Simulation summary

Compound  Space group  System  Method  Remark  Formation energy [eV]
Cr2TiZr2N5  No. 160  neutral vacancy on the Cr sublattice (VCr) (site 1 of 2), 40-atom cell, from the pure elements  DFT-PBEsol  not the ground state  1.1
Si11C  No. 115  neutral interstitial Cu (Cu_i), 48-atom cell, Si-rich  DFT (LDA)  doubtful: it includes the strain energy of another functional's geometry  1.4
RuRh3Al4  Pmmm  neutral Ru-on-Rh antisite (site 1 of 2), 32-atom cell, from the pure elements  DFT (LDA)  doubtful: it includes the strain energy of another functional's geometry  0.8
Bi4As3  No. 166  neutral vacancy on the Bi sublattice (VBi) (6-fold site), 28-atom cell, Bi-rich  DFT-r2SCAN  -  0.1
Al2BP3  No. 8  neutral vacancy on the B sublattice (VB) (site 2 of 2), 72-atom cell, from the pure elements  DFT (LDA)  doubtful: it includes the strain energy of another functional's geometry  2.6
Ru2Si  No. 12  neutral Ru-on-Si antisite (RuSi), 36-atom cell, Si-rich  DFT-r2SCAN  -  3.5
Y6NiSb2  P-62m  neutral Y interstitial, 27-atom cell, from the pure elements  DFT-r2SCAN  doubtful  2.5
Ta2Mo3S10  -  neutral Mo-on-Ta antisite (MoTa) (site 2 of 2) in a sheet, 30-atom cell, from the pure elements  optB88-vdW  doubtful: it includes the strain energy of another functional's geometry  0.7
ordered Sn0.125Ge0.625Si0.25  No. 6  neutral vacancy on the Si sublattice (VSi) (site 2 of 2), 32-atom cell, from the pure elements  DFT-PBEsol  -  1.4
ordered Hf0.5Ti0.5NiCuIn  No. 115  neutral Ti-on-Ni antisite (TiNi), 32-atom cell, from the pure elements  PET-OMat-S (machine-learned potential)  -  1.6
Mn4ZnGaC2  No. 187  neutral vacancy on the Ga sublattice (VGa), 32-atom cell, from the pure elements  DFT-PBEsol  -  2.0
SrAl2P2  No. 194  neutral vacancy on the P sublattice (VP), 40-atom cell, from the pure elements  DFT-r2SCAN  -  3.9
CaH4SeO6  No. 15  neutral vacancy on the O sublattice (VO) (next to 1 Se), 24-atom cell, from the pure elements  DFT-r2SCAN  -  1.2
CaScCuS2Te  No. 63  neutral vacancy on the Cu sublattice (VCu), 36-atom cell, from the pure elements  SevenNet-0 (machine-learned potential)  -  0.4
Co5Se8  No. 119  neutral vacancy on the Co sublattice (VCo) (6-fold site), 26-atom cell, Se-rich  r²SCAN+rVV10  -  1.1
Ga5Al2As5Sb2  No. 1  neutral As interstitial (As_i), 28-atom cell, from the pure elements  PET-MAD-S 1.6 (machine-learned potential)  -  2.6
K2NaInAs2  No. 15  neutral Na interstitial (Na_i), 24-atom cell, from the pure elements  DFT (LDA)  doubtful: it includes the strain energy of another functional's geometry  0.7
Y3Fe4Ga4  No. 121  neutral vacancy on the Ga sublattice (VGa), 33-atom cell, from the pure elements  MACE-MPA-0 (machine-learned potential)  -  1.8
Ca3Ni4Sn4  No. 217  neutral vacancy on the Ni sublattice (VNi), 33-atom cell, from the pure elements  PET-OMat-S (machine-learned potential)  -  0.8
Nb14WRh  No. 65  neutral W-on-Nb antisite (WNb) (site 4 of 6), 32-atom cell, from the pure elements  DFT (LDA)  doubtful: it includes the strain energy of another functional's geometry  0.3
ordered Sr0.75Ca0.25FeO3  No. 38  neutral vacancy on the Sr sublattice (VSr) (site 1 of 3), 40-atom cell, from the pure elements  DFT-PBEsol  -  7.9
Rh14CuAl  P4/mmm  neutral Rh vacancy (site 2 of 5), 32-atom cell, from the pure elements  SevenNet-l3i5 (machine-learned potential)  -  1.5
Sn3Ge3Si  No. 1  neutral vacancy on the Si sublattice (VSi) (site 1 of 2), 42-atom cell, from the pure elements  DFT-PBEsol  -  1.2
Mo3Ru  Pm-3n  neutral Mo vacancy, 32-atom cell, Ru-rich  PET-OMat-S (machine-learned potential)  -  2.6